With r2SCAN+rVV10, we obtain for a-HfO2 (6.7 OH/nm²) with 1.7 HF/nm² adsorbed (in-plane supercell area: 1.20 nm2) (remark: a rebuilt layer, which a real surface needn't reach; one patch of a glass that a learned potential made) a mean Bader charge before the modification (surface Hf bonded to 1 F of the added atoms) of 2.71 e, a mean Bader charge after the modification (surface Hf bonded to 1 F of the added atoms) of 2.76 e, a mean length of the intact back bonds to O before the modification (surface Hf bonded to 1 F of the added atoms) of 2.107 Å and a mean length of the intact back bonds to O after the modification (surface Hf bonded to 1 F of the added atoms) of 2.163 Å.